Calculated properties

## TmMn₆Ga₂Sn₄ (space group P6/mmm, hexagonal)
r2SCAN results
remark: 4f moments left out
net magnetic moment μ: 0.00 μB per atom

## Mg6Cu16Si7-type Hf₆Ni₁₆Ge₇
r2SCAN results
net magnetic moment μ: 0.00 μB per atom

## ZrTe5 (space group Cmcm)
rev-vdW-DF2 results
net magnetic moment μ: 0.00 μB per atom

## Sm₂InGe₂ (space group P4/mbm, tetragonal)
r2SCAN results
remark: 4f moments left out
net magnetic moment μ: 0.00 μB per atom

## FeSi-type OsSi
r2SCAN results
net magnetic moment μ: 0.00 μB per atom

## Sb₃TeSe₃ (space group I-43m, cubic)
r2SCAN+rVV10 results
net magnetic moment μ: 0.00 μB per atom

## zircon-type YVO₄
r2SCANh results
net magnetic moment μ: 0.00 μB per atom

## VCoB₃ (space group Cmcm, orthorhombic)
r2SCAN results
net magnetic moment μ: 0.00 μB per atom

## Hf₂Te₃ (space group R-3, rhombohedral)
r2SCAN results
net magnetic moment μ: 0.00 μB per atom

## CrF₃ (space group R-3c, rhombohedral)
PBE0 results
net magnetic moment μ: 0.00 μB per atom

## Li₂Sr₂Mg₁₅ (space group R-3m, rhombohedral)
r2SCAN results
net magnetic moment μ: 0.00 μB per atom

## Ba₄MgSi₂N₆ (space group Fddd, orthorhombic)
r2SCAN results
net magnetic moment μ: 0.00 μB per atom